DFT results

Cu [Fm-3m], C-N pair (interstitial C and interstitial N), 108-atom host supercell, solutes separated by 2.81 Å, 2 host atoms adjacent to both, 6 copper atoms around C and 6 around N by DFT-r2SCAN → V_rel(pair) − ΣV_rel(isolated defects) 0.1 Å³, maximum host-atom displacement 0.19 Å, partial charge on carbon from Bader analysis -0.91 e, nearest C–Cu separation 1.87 Å, partial charge on nitrogen from Bader analysis -1.19 e, nearest N–Cu separation 1.88 Å